DFT results

Q: What does r²SCAN give for an O atom (bonded to 4 In; 3.91 Å from the defect) at interstitial H (charge -1; as a hydroxyl; nearest metals Ga at 2.5 Å, Ga at 2.5 Å, In at 2.5 Å, In at 2.6 Å and In at 2.7 Å) in amorphous indium-gallium oxide (3:1 In:Ga) (remark: not checked against measurements; a learned potential made the glass; metals trap two of the electrons, and in HSE06 such forms are almost never as stable as charge +1; without the cell's charged background, about 0.2 eV higher per unit of positive charge; with the core hole its sign may differ)?
A: The initial-state O 1s binding-energy shift (relative to its element's mean in the defect-free film) is 0.19 eV and the initial-state O 1s binding-energy shift (relative to the same atom without the defect) is -0.07 eV.

Q: What does PBE0-D3(BJ)/SMD//B3LYP-D4 with no outer waters and a literature proton hydration energy give for the aqueous equilibrium [Cu(HO2)(H2O)4]⁺ ⇌ [Cu(HO2)(OH)(H2O)3] + H⁺ (ligand, in any protonation state: peroxide) (remark: the same calculation in ωB97M-V/SMD missed its lab check; the method's mean absolute error on like measurements is 4.1 log units)?
A: The pKa at 25 °C is 9.8.